Ta4N3 (space group I4/mmm), dissolved Cu, an ordered alloy, rich limits set by the pure elements or spontaneous vacancies, ignoring other compounds / PBEsol on r2SCAN geometries (remark: not checked against measurements; this route is in doubt) / activation energy for interstitial diffusion at equilibrium under Ta-rich conditions, referenced to the most stable site 5.85 eV / activation energy for interstitial diffusion at equilibrium under N-rich conditions, referenced to the most stable site 6.86 eV
the (22-43)[1-100] symmetric tilt grain boundary in hcp Re / r2SCAN (remark: not checked against measurements; may depend on the cell's size) / W<sub>sep</sub> (work of separation) 5.90 J m-2
amorphous InGaZnO4 of low density (4.75 g/cm³), O atom (bonded to 3 In and 1 Ga; 2.61 Å from the defect) at interstitial H (charge -1; as H on metal; nearest metals Ga at 1.7 Å, In at 2.0 Å, In at 2.4 Å, In at 3.2 Å and Ga at 3.4 Å) / LAK on r2SCAN geometries (remark: such values missed their lab check; a learned potential made the glass; usually not the lowest form at this charge) / ¹⁷O quadrupolar coupling constant C_Q -1.58 MHz
amorphous InGaZnO_x (In/Ga/Zn molar ratio 2/1/3), In atom (bonded to 5 O at 2.08 to 2.37 Å), defect-free quenched configuration #2 / r2SCAN with semicore states (remark: such values missed their lab check, which had only other elements; a learned potential made the glass) / ¹¹⁵In quadrupolar coupling constant C_Q -267 MHz